DFT results

When a two-dimensional (2D) nanosheet of Bi1 Sc1 Te3 (R3m, No. 160) (1-layer) is calculated with LDA+SOC (remark: doubtful: the gap is so narrow that the bands may be crossed or inverted), the calculated lowest direct bandgap is 0.041 eV.
We ran hybrid DFT (HSE06) on the (010) surface plane of Mg1 Te3 Zn2 (Cc, No. 9) (19.8 Å slab) and found that its calculated lowest direct bandgap is 2.657 eV.
When the (110) surface of LuNbO4 (C2/m) (11.3 Å film) is calculated with hybrid DFT (HSE06), the calculated lowest direct bandgap is 5.464 eV.
We ran sX-LDA on the (001) surface plane of Cu1 Mg1 P1 (P4/nmm, No. 129) (6.1 Å slab) and found that its calculated lowest direct bandgap is 0.667 eV.
We ran WC on the (100) surface of BPSe4 (I-4) (8.4 Å film) and found that its calculated lowest direct bandgap is 0.152 eV.
We ran hybrid DFT (HSE06) on the (001) surface plane of Bi1 Ca2 Na3 O6 (Fddd, No. 70) (10.0 Å slab) and found that its calculated lowest direct bandgap is 3.155 eV.
When a sheet of ZrSn3Se8 (P2/m) (1 layer) is calculated with r2SCAN+D3(BJ)-ATM, the calculated lowest direct bandgap is 0.564 eV.
When the (100) surface of Mg2Cd3S5 (Imm2) (8.1 Å film) is calculated with HISS+SOC, the calculated lowest direct bandgap is 3.745 eV.